DFT results

Q: What does DFT-r2SCAN give for a Zn atom (bonded to 3 O; 2.83 Å from the defect) at an O vacancy (charge +2; the missing O was bonded to 1 In and 2 Zn; nearest metals In at 2.3 Å, Zn at 2.5 Å, Zn at 2.8 Å, Ga at 3.2 Å and Ga at 3.4 Å) in amorphous InGaZnO4 of low density (4.75 g/cm³) (remark: not checked against measurements; a learned potential made the glass; without the cell's charged background, about 0.2 eV higher per unit of positive charge; with the core hole its sign may differ)?
A: The initial-state Zn 1s binding-energy shift (relative to its element's mean in the defect-free film) is 1.10 eV and the initial-state Zn 1s binding-energy shift (relative to the same atom without the defect) is 1.03 eV.